Calculations on the reaction Zr(cyclo[CCHCHCHCH])(Cp)* → Zr(Cp)* + cyclo[CCHCHCHCH]* on Al-terminated D023-ZrAl3(110) with optB88-vdW//rev-vdW-DF2 (remark: the same calculation in rev-vdW-DF2 missed its lab check; an adsorbate's ring lies on the surface, and has nearly left its metal) yield a forward activation barrier from the adsorbed reactant of 0.92 eV. With optB88-vdW//rev-vdW-DF2, we obtain for the reaction Ir(MeCp)(cod)* → Ir(MeCp)* + cod* on Ir(111) precovered with 3.7 NH per nm² (1.61 nm² cell, cod: 1,5-cyclooctadiene) (remark: the same calculation in rev-vdW-DF2 missed its lab check on clean surfaces' barriers; the layer has a lower arrangement that the search missed; the layer rearranges into a higher form than its reference, and a lower one may exist; the search may have missed a lower arrangement of the layer; the path may rise further; only an estimate, as no saddle converged) a forward activation barrier from the adsorbed reactant of 2.53 eV and an ETS − E(gas-phase reactant) of 1.26 eV. Calculations on the reaction AlH3(N(CH3)3)* → AlH3* + N(CH3)3* on Al-terminated Al3Ta(110) precovered with 7.2 Cl per nm² (slab area 1.4 × 10⁻¹⁴ cm² per cell) with r²SCAN+rVV10//rev-vdW-DF2 (remark: the same calculation in rev-vdW-DF2 missed its lab check on clean surfaces' barriers; the surface itself rearranges; an adsorbed state may be short-lived; the layer has a lower arrangement that the search missed; may include a further rebuilding of the surface; further bonds break past the saddle) yield a forward activation barrier from the adsorbed reactant of 1.46 eV. Calculations on the reaction Ni(dmap)2* → Ni(dmap)* + dmap* on Ni/Si-terminated NiSi(111) precovered with 1.3 dmap per nm² (1.54 nm² cell, dmap: 1-dimethylamino-2-propoxide) with r²SCAN+rVV10//rev-vdW-DF2 (remark: the same calculation in rev-vdW-DF2 missed its lab check on clean surfaces' barriers; an earlier saddle may be higher) yield a forward activation barrier from the adsorbed reactant of 0.53 eV, an ETS − E(gas-phase reactant) of -3.97 eV and a change in transition-state energy from the clean surface, with both energies relative to the gas of 0.71 eV. Calculations on the reaction TaCp(CO)3* → Ta(CO)3* + (Cp)* on N-terminated ε-TaN(10-11) with optB88-vdW//rev-vdW-DF2 (remark: the same calculation in rev-vdW-DF2 missed its lab check) yield a forward activation barrier from the adsorbed reactant of 0.23 eV. Calculations on the reaction Hf(NH3)Cp2* → Hf(NH3)(Cp)* + (Cp)* on Hf/N-terminated HfN(100) with rev-vdW-DF2 (remark: this method missed its lab check; the barrier may be far too high, as the path may not begin at the reactant's lowest pose) yield a forward activation barrier from the adsorbed reactant of 0.59 eV. Calculations on the dissociation of adsorbed CH₃CH₂I into adsorbed CH₂CH₂I and H on Cl-precovered Rh(111) (6.0 Cl atoms per nm²) (slab area 1.01 × 10⁻¹⁴ cm² per cell) with optB88-vdW//rev-vdW-DF2 (remark: the same calculation in rev-vdW-DF2 missed its lab check on clean surfaces' barriers) yield a forward activation barrier from the adsorbed reactant of 1.25 eV, a reverse activation energy relative to the separately adsorbed products of 0.55 eV and a change in transition-state energy from the clean surface, with both energies relative to the gas of 1.25 eV. With rev-vdW-DF2, we obtain for the reaction tmeda* → CH3N(CH3)CH2CHN(CH3)CH3* + H* on Al-terminated NiAl(100) (tmeda: tetramethylethylenediamine) (remark: this method missed its lab check) a forward activation barrier from the adsorbed reactant of 1.23 eV and an ETS − E(gas-phase reactant) of -0.51 eV. Calculations on the reaction Cu(P(CH3)3)(acac)* → Cu(acac)* + P(CH3)3* on Al-terminated θ-CuAl2(001) precovered with 15.9 Al per nm² (1.83 nm² cell, acac: acetylacetonate) with r²SCAN+rVV10//rev-vdW-DF2 (remark: the same calculation in rev-vdW-DF2 missed its lab check on clean surfaces' barriers; an adsorbed state may be short-lived) yield a forward activation barrier from the adsorbed reactant of 0.53 eV. With rev-vdW-DF2, we obtain for the reaction CH3OH* → CH3* + OH* on Ru(0001) precovered with 3.1 Me-amd per nm² (1.59 nm² cell, Me-amd: N,N'-dimethylacetamidinate) (remark: this method missed its lab check on clean surfaces' barriers; the barrier may be too low, as DFT didn't follow the whole path) a forward activation barrier from the adsorbed reactant of 1.55 eV, a reverse activation energy relative to the separately adsorbed products of 2.33 eV and an ETS − E(gas-phase reactant) of 1.26 eV. With RPBE//rev-vdW-DF2, we obtain for the reaction Sc(Me-amd)Cp2* → Sc(CH3NC(CH3)NCH2)Cp2* + H* on Al/Sc-terminated Al3Sc(111) precovered with 15.3 Al per nm² (2.03 nm² cell, Me-amd: N,N'-dimethylacetamidinate) (remark: the surface itself rearranges; the layer rearranges into a higher form than its reference, and a lower one may exist; only an estimate, as no saddle converged; the reactant is unbound in this method, so this means little) a forward activation barrier from the adsorbed reactant of 1.48 eV. Calculations on the reaction RhCl(CO)2* → RhCl(CO)* + CO* on Si-terminated MnP-type RhSi(011) (axes b < a < c) precovered with 20.2 Rh per nm² (slab area 1.58 × 10⁻¹⁴ cm² per cell) with r²SCAN+rVV10//rev-vdW-DF2 (remark: the same calculation in rev-vdW-DF2 missed its lab check on clean surfaces' barriers; the surface itself rearranges; an adsorbed state may be short-lived; it may split as it lands) yield a forward activation barrier from the adsorbed reactant of 0.18 eV. Calculations on SiBr₂I* dissociation to SiBr₂* and I* on C54-phase TiSi₂(131) with mixed Si/Ti termination (indexed with a < b < c) with optB88-vdW//rev-vdW-DF2 (remark: the same calculation in rev-vdW-DF2 missed its lab check; a reactant or product has no intact minimum) yield a forward activation barrier from the adsorbed reactant of 0.02 eV. Calculations on the reaction SiHN(CH3)2* → N(CH3)2* + SiH* on Co/Si-terminated CoSi2(110) with r²SCAN+rVV10//rev-vdW-DF2 (remark: the same calculation in rev-vdW-DF2 missed its lab check) yield a forward activation barrier from the adsorbed reactant of 0.56 eV. With RPBE//rev-vdW-DF2, we obtain for the elementary step SiClI₂* → SiClI* + I* at the Si/Ti-terminated (0001) surface of Ti₅Si₃ (remark: the program warned about an electronic state) a forward activation barrier from the adsorbed reactant of 0.61 eV. With RPBE//rev-vdW-DF2, we obtain for dissociation of adsorbed cyclo[C(CH₃)(SiCl₂)CHCHCHCH] into adsorbed cyclo[C(CH₃)(SiCl)CHCHCHCH] and adsorbed Cl on the Si-terminated ZrSi₂(021) slab (axis convention c < a < b) a forward activation barrier from the adsorbed reactant of 0.59 eV. Calculations on adsorbed CHCOH → adsorbed CCOH + adsorbed H on η2-CuAl(001) with Al/Cu termination, lattice axes labelled so that b < c < a with r²SCAN+rVV10//rev-vdW-DF2 (remark: the same calculation in rev-vdW-DF2 missed its lab check) yield a forward activation barrier from the adsorbed reactant of 1.40 eV and an ETS − E(gas-phase reactant) of -1.25 eV. With RPBE//rev-vdW-DF2, we obtain for SiH₃Cl* → SiH₃* + Cl* on F-precovered, Si-terminated tetragonal WSi₂(112) (16.9 F/nm²) (slab area 1.24 × 10⁻¹⁴ cm² per cell) (remark: the surface itself rearranges; the layer has a lower arrangement that the search missed; the layer rearranges into a higher form than its reference, and a lower one may exist; may include a further rebuilding of the surface; the reactant is unbound in this method, so this means little) a forward activation barrier from the adsorbed reactant of 5.21 eV. Calculations on the reaction CH3* → CH2* + H* on Al-terminated γ-TiAl(110) precovered with 10.2 CH3 per nm² (1.37 nm² cell) with optB88-vdW//rev-vdW-DF2 (remark: the same calculation in rev-vdW-DF2 missed its lab check on clean surfaces' barriers; the surface itself rearranges; the layer rearranges into a lower form than its reference; the layer has a lower arrangement that the search missed; counts from the reactant's rearranged layer; the top may be too high, as its layer is in a higher form than the reactant's; may include a further rebuilding of the surface) yield a forward activation barrier from the adsorbed reactant of 0.62 eV and a reverse activation energy relative to the separately adsorbed products of 1.54 eV. With RPBE//rev-vdW-DF2, we obtain for the elementary step *SiH₃Br → *SiH₃ + *Br on tetragonal-phase MoSi₂(110) with mixed Mo/Si termination (remark: it probably has a faster way to split) a forward activation barrier from the adsorbed reactant of 0.12 eV and an ETS − E(gas-phase reactant) of -0.76 eV. With r²SCAN+rVV10//rev-vdW-DF2, we obtain for the reaction Sc(cyclo[CCHCHCHCH])CpCl* → ScCpCl* + cyclo[CCHCHCHCH]* on Sc/Si-terminated ScSi(010) (axes c < a < b) (remark: the same calculation in rev-vdW-DF2 missed its lab check; the saddle has no imaginary mode on a rigid slab; DFT didn't follow the whole path) a forward activation barrier from the adsorbed reactant of 1.41 eV. Calculations on the reaction Co(CH2CHCH2)(CO)3* → Co(CH2CHCH)(CO)3* + H* on Co/Si-terminated CoSi(100) precovered with 5.1 CH3 per nm² (1.56 nm² cell) with r²SCAN+rVV10//rev-vdW-DF2 (remark: the same calculation in rev-vdW-DF2 missed its lab check on clean surfaces' barriers; the slab's lower magnetic state isn't used) yield a forward activation barrier from the adsorbed reactant of 0.67 eV, an ETS − E(gas-phase reactant) of -0.64 eV and a change in transition-state energy from the clean surface, with both energies relative to the gas of 1.12 eV. Calculations on the elementary step SiF₂N(CH₃)₂* + * → N(CH₃)₂* + SiF₂* on Si-terminated Mo₅Si₃(110) with rev-vdW-DF2 (remark: this method missed its lab check) yield a forward activation barrier from the adsorbed reactant of 0.76 eV. Calculations on N$_2$H$_4$* → NH$_2$NH* + H* on Mo(110) precovered with 12.5 CO/nm² (supercell area of 1.12 nm²) with r²SCAN+rVV10//rev-vdW-DF2 (remark: the same calculation in rev-vdW-DF2 missed its lab check on clean surfaces' barriers) yield a forward activation barrier from the adsorbed reactant of 1.35 eV, a reverse activation energy relative to the separately adsorbed products of 2.25 eV and a change in transition-state energy from the clean surface, with both energies relative to the gas of 0.50 eV.